Calculated properties

B4C (space group Cm) by a fit to the RPA's screening (on r²SCAN's bands) => inverse screening radius 1.50 Å⁻¹
Li2GeS3 (space group P6_1) by a fit to the RPA's screening (on r²SCAN's bands) => inverse screening radius 1.20 Å⁻¹
Cu3Ta7O19 (space group P63/m) by a fit to the RPA's screening (on r²SCAN's bands) => inverse screening radius 1.36 Å⁻¹
La10Bi8O27 (lanthanum bismuth oxide) (space group P1) by a fit to the RPA's screening (on r²SCAN's bands) => inverse screening radius 1.30 Å⁻¹